DFT (LDA) run on Ge3Si3N8 (P-6), neutral Si-on-Ge antisite, 28-atom cell, from the pure elements finished: ΔEf = -2.49 eV
SevenNet-l3i5 (machine-learned potential) run on trirutile-type TiLi2F6, neutral F vacancy (VF) (site 1 of 2), 36-atom cell, from the pure elements finished: ΔEf = 4.34 eV
DFT-PBEsol run on M'-YTaO4 (P2/c), neutral Y-on-Ta antisite, 24-atom cell, from the pure elements (remark: doubtful) finished: ΔEf = 4.24 eV
MACE-MPA-0 (machine-learned potential) run on YCeAg2Se4 (No. 12), neutral Se vacancy (VSe) (next to 3 Ag, 1 Ce and 2 Y), 32-atom cell, from the pure elements finished: ΔEf = 2.04 eV
r2SCAN+SOC run on Zr3HfCN3 (No. 47), neutral Hf vacancy (VHf), 32-atom cell, from the pure elements (remark: doubtful: it includes the strain energy of another functional's geometry) finished: ΔEf = 2.98 eV
PET-OMat-S (machine-learned potential) run on ordered AlP0.5As0.5 (No. 115), neutral As vacancy (VAs), 32-atom cell, from the pure elements finished: ΔEf = 3.62 eV
PET-OMat-S (machine-learned potential) run on NiRuGe4 (No. 166), neutral Ni vacancy (VNi), 24-atom cell, from the pure elements finished: ΔEf = 1.20 eV
DFT-PBE run on TlAlSSe (R3m), neutral Al-on-Se antisite, 28-atom cell, from the pure elements (remark: doubtful: it includes the strain energy of another functional's geometry) finished: ΔEf = 3.37 eV
RPBE+D3 run on ordered CdSe0.75S0.25 (No. 221), neutral Se-on-S antisite (SeS), 32-atom cell, from the pure elements (remark: doubtful: it includes the strain energy of another functional's geometry) finished: ΔEf = 0.08 eV
r2SCAN+rVV10 run on ordered In0.25Ga0.75N (No. 186), neutral Ga self-interstitial (Ga(i)), 48-atom cell, from the pure elements (remark: doubtful: it includes the strain energy of another functional's geometry) finished: ΔEf = 6.76 eV
SevenNet-l3i5 (machine-learned potential) run on galena (PbS), neutral S vacancy (VS), 32-atom cell, Pb-rich finished: ΔEf = 0.82 eV
DFT (LDA) run on SnSi4C3Ge2 (No. 8), neutral C-on-Ge antisite (CGe) (3-fold site), 30-atom cell, from the pure elements finished: ΔEf = -0.90 eV
MACE-MPA-0 (machine-learned potential) run on LaYAl2O6 (R32), neutral O vacancy (6-fold site), 40-atom cell, from the pure elements finished: ΔEf = 6.27 eV
DFT-PBE run on Ge3Si7 (R3m), neutral Si-on-Ge antisite (site 3 of 3), 30-atom cell, Si-rich finished: ΔEf = 0.00 eV
PET-OMAD-S (machine-learned potential) run on MnP-type PdGe (Pnma), neutral Ge interstitial, 32-atom cell, Ge-rich finished: ΔEf = 2.44 eV
DFT-PBE run on SnGeSi10 (No. 8), neutral Si vacancy (VSi) (site 8 of 10), 36-atom cell, from the pure elements (remark: doubtful: it includes the strain energy of another functional's geometry) finished: ΔEf = 3.23 eV
MS2 run on TiHf2C3 (No. 164), neutral C self-interstitial (C(i)), 24-atom cell, from the pure elements (remark: doubtful: it includes the strain energy of another functional's geometry) finished: ΔEf = 3.28 eV
PBE+D3(BJ) run on Si5C3Ge2 (No. 8), neutral C vacancy (VC) (site 3 of 3), 30-atom cell, from the pure elements (remark: doubtful: it includes the strain energy of another functional's geometry) finished: ΔEf = -1.42 eV
SevenNet-0 (machine-learned potential) run on ordered InP0.5As0.5 (No. 115), neutral As vacancy (VAs), 32-atom cell, from the pure elements finished: ΔEf = 1.60 eV
SevenNet-l3i5 (machine-learned potential) run on A15 Nb3Sn (Pm-3n), neutral Sn-on-Nb antisite, 32-atom cell, Nb-rich finished: ΔEf = 1.69 eV
PET-OMat-S+D3(BJ) (machine-learned potential) run on Ga4AsPSb2 (Pm), neutral P-on-Ga antisite (site 1 of 4), 32-atom cell, from the pure elements finished: ΔEf = 1.87 eV
PBE+D3(BJ) run on Mo3TiS8 (No. 187), neutral Mo vacancy (VMo) (site 2 of 2), 36-atom cell, from the pure elements finished: ΔEf = 6.94 eV
DFT (r2SCAN) run on BiPdHf (No. 107), neutral Bi-on-Hf antisite (BiHf), 27-atom cell, from the pure elements finished: ΔEf = 1.13 eV
SCAN run on SnZrHf2O8 (No. 42), neutral O vacancy (VO) (3-fold site), 24-atom cell, from the pure elements (remark: doubtful: it includes the strain energy of another functional's geometry) finished: ΔEf = 3.82 eV